When a surface Ta atom (bonded to H and 3 N; level with the adsorbate-free surface's top heavy atom) beside reacted EtOH (split into C2H5O (on Ta) and H (on Ta)) on bare θ-TaN(0001), ending in Ta (adsorbed at a surface density of 1.12 × 10¹⁴ per cm²) is calculated with RPBE ΔSCF on r2SCAN+rVV10 geometries (remark: its lab check passed, but had no case like this; the surface is metastable, as it has a lower form; other products may be lower), the Ta 4f7/2 chemical shift referenced to the substrate's own Ta 4f7/2 line is -0.81 eV.